DFT results

crystal; system; method; remark; harmonic wavenumber [cm-1]
amorphous SiO2 with 4.1 OH/nm²; "band of the scissor of CH2 bonded to two C (one mode per cell) at the reacting site before the step O-H* + O-Ru(EtCp)* → (O)2Ru* + EtCpH (earlier: Ru(EtCp)(dmpd) binds at O-H and loses dmpd as Hdmpd; dmpd = 2,4-dimethylpentadienyl), simulation cell of 1.5 nm²"; DFT (PBEsol); "such values missed their lab check in r2SCAN+rVV10; one small patch, and a learned potential made the glass"; 1398